First-principles data

## ordered SnS0.5Se0.5 in Amm2, two-dimensional crystal, 3L
r2SCAN+rVV10 results
mean NN distance: 2.629 Å
out-of-plane distance between the outermost atoms: 14.55 Å
average layer spacing d_avg: 5.835 Å

## Ni3Sn4 in C2/m, (1 1 0) face, film thickness 3.9 Å
PBE results
mean NN distance: 2.540 Å
extent of the slab's atomic coordinates along the surface normal: 2.765 Å
minimum atomic pair distance r_min: 2.473 Å

## CoNiGeSi in Pmm2, (110) surface, 6.7 Å film
r²SCAN results
mean NN distance: 2.315 Å
extent of the slab's atomic coordinates along the surface normal: 4.696 Å
minimum atomic pair distance r_min: 2.205 Å

## ordered Cd0.5Zn0.5Se0.5Te0.5 in P3m1, (11-20) face, film thickness 4.3 Å
PBEsol results
mean NN distance: 2.479 Å
extent of the slab's atomic coordinates along the surface normal: 3.058 Å
minimum atomic pair distance r_min: 2.373 Å

## PbSnI6 in R3, two-dimensional crystal, 2L
r2SCAN+D3(BJ) results
mean NN distance: 2.930 Å
out-of-plane distance between the outermost atoms: 10.18 Å
average layer spacing d_avg: 6.731 Å

## CoPd2Ni in Pmm2, (1 1 0) face, film thickness 6.4 Å
PBEsol results
mean NN distance: 2.473 Å
extent of the slab's atomic coordinates along the surface normal: 4.390 Å
minimum atomic pair distance r_min: 2.428 Å

## ScN, (001) film, about 11 Å thick, with Al for the outermost Sc
PBE results
mean NN distance: 2.108 Å
out-of-plane distance between the outermost atoms: 8.839 Å
nearest-neighbor distance between a substituted site and the rest of the film: 1.995 Å

## Heusler Co2MnSi in Fm-3m, (110) surface, 3.9 Å film
PBEsol results
mean NN distance: 2.343 Å
extent of the slab's atomic coordinates along the surface normal: 2.307 Å
minimum atomic pair distance r_min: 2.328 Å

## alpha-magnesium chloride, two-dimensional crystal, 2L
PBE+D3(BJ) results
mean NN distance: 2.506 Å
out-of-plane distance between the outermost atoms: 8.643 Å
average layer spacing d_avg: 5.883 Å

## TiTaAl4 in Amm2, (010) surface, 7.7 Å film
LDA results
mean NN distance: 2.710 Å
extent of the slab's atomic coordinates along the surface normal: 6.138 Å
minimum atomic pair distance r_min: 2.654 Å

## sodium ferrite (NaFeO2) in R-3m, (11-20) face, film thickness 8.6 Å
LDA results
mean NN distance: 1.954 Å
extent of the slab's atomic coordinates along the surface normal: 7.691 Å
minimum atomic pair distance r_min: 1.819 Å

## NbS2 in P63/mmc, sheet, 3 layers
PBE+D3(BJ) results
mean NN distance: 2.465 Å
out-of-plane distance between the outermost atoms: 14.73 Å
average layer spacing d_avg: 5.795 Å

## α-zirconium, (11-20) face, film thickness 8.0 Å
r²SCAN results
mean NN distance: 3.041 Å
extent of the slab's atomic coordinates along the surface normal: 6.187 Å
minimum atomic pair distance r_min: 3.027 Å

## BiSbBr6 in R3, sheet, 1 layer
PBE+D3(BJ) results
mean NN distance: 2.838 Å
out-of-plane distance between the outermost atoms: 3.328 Å
cell length a: 7.078 Å

## V2CN in P4/mmm, (1 1 0) face, film thickness 6.2 Å
PBE results
mean NN distance: 1.998 Å
extent of the slab's atomic coordinates along the surface normal: 4.348 Å
minimum atomic pair distance r_min: 1.908 Å

## Ge2Sb4SeTe7 in Cm, sheet, 1 layer
r2SCAN+rVV10 results
mean NN distance: 2.933 Å
out-of-plane distance between the outermost atoms: 11.05 Å
cell length a: 4.193 Å
b: 7.245 Å

## Co2NiSi6 in P-3m1, (11-20) surface, 5.7 Å film
PBE results
mean NN distance: 2.303 Å
extent of the slab's atomic coordinates along the surface normal: 3.885 Å
minimum atomic pair distance r_min: 2.282 Å

## CsMn2P2 in I4/mmm, (1 0 1) face, film thickness 10.9 Å
PBEsol results
mean NN distance: 2.472 Å
extent of the slab's atomic coordinates along the surface normal: 9.637 Å
minimum atomic pair distance r_min: 2.190 Å

## ordered Hf0.5Ti0.5Si in Pmn21, (1 0 0) face, film thickness 7.4 Å
PBEsol results
mean NN distance: 2.479 Å
extent of the slab's atomic coordinates along the surface normal: 5.708 Å
minimum atomic pair distance r_min: 2.374 Å

## Y2Sc3N5 in C2/m, (100) surface, 9.5 Å film
PBE results
mean NN distance: 2.105 Å
extent of the slab's atomic coordinates along the surface normal: 8.216 Å
minimum atomic pair distance r_min: 1.954 Å

## HfSi, (100) film, about 10 Å thick, with Pt for the outermost Hf
PBEsol results
mean NN distance: 2.507 Å
out-of-plane distance between the outermost atoms: 7.872 Å
nearest-neighbor distance between a substituted site and the rest of the film: 2.396 Å

## HfZr2N3 in Immm, (0 0 1) face, film thickness 4.8 Å
PBEsol results
mean NN distance: 2.198 Å
extent of the slab's atomic coordinates along the surface normal: 3.030 Å
minimum atomic pair distance r_min: 2.190 Å

## L12 MnNi3 in Pm-3m, (1 1 1) face, film thickness 4.0 Å
PBEsol results
mean NN distance: 2.416 Å
extent of the slab's atomic coordinates along the surface normal: 2.223 Å
minimum atomic pair distance r_min: 2.394 Å

## Ti3TaNi2Al6 in P2/m, (1 0 0) face, film thickness 13.5 Å
PBEsol results
mean NN distance: 2.545 Å
extent of the slab's atomic coordinates along the surface normal: 11.83 Å
minimum atomic pair distance r_min: 2.373 Å

## CuBi in P63/mmc, (11-20) face, film thickness 8.7 Å
PBEsol results
mean NN distance: 2.621 Å
extent of the slab's atomic coordinates along the surface normal: 6.419 Å
minimum atomic pair distance r_min: 2.545 Å

## ordered Mg0.25Cd0.75S in P21/m, (0 1 0) face, film thickness 5.7 Å
PBEsol results
mean NN distance: 2.601 Å
extent of the slab's atomic coordinates along the surface normal: 3.800 Å
minimum atomic pair distance r_min: 2.456 Å

## BiAsO4 in I41/a, (001) surface, 5.8 Å film
PBEsol results
mean NN distance: 1.830 Å
extent of the slab's atomic coordinates along the surface normal: 4.639 Å
minimum atomic pair distance r_min: 1.691 Å

## silica (SiO2) in Pna21, (1 0 0) face, film thickness 5.1 Å
PBEsol results
mean NN distance: 1.621 Å
extent of the slab's atomic coordinates along the surface normal: 2.489 Å
minimum atomic pair distance r_min: 1.602 Å

## chalcopyrite silver aluminum selenide, (1 1 0) face, film thickness 8.4 Å
PBEsol results
mean NN distance: 2.413 Å
extent of the slab's atomic coordinates along the surface normal: 7.360 Å
minimum atomic pair distance r_min: 2.303 Å

## ordered Ta0.5Nb0.5As0.5P0.5 in Pc, (0 1 0) face, film thickness 4.8 Å
r²SCAN results
mean NN distance: 2.513 Å
extent of the slab's atomic coordinates along the surface normal: 4.082 Å
minimum atomic pair distance r_min: 2.438 Å

## vanadium disulfide (VS2) in P-3m1, two-dimensional crystal, 1 monolayer
PBE+D3(BJ) results
mean NN distance: 2.338 Å
out-of-plane distance between the outermost atoms: 2.954 Å
cell length a: 3.139 Å

## MgCd2SeTe2 in P3m1, (11-20) face, film thickness 9.1 Å
PBE results
mean NN distance: 2.699 Å
extent of the slab's atomic coordinates along the surface normal: 7.594 Å
minimum atomic pair distance r_min: 2.550 Å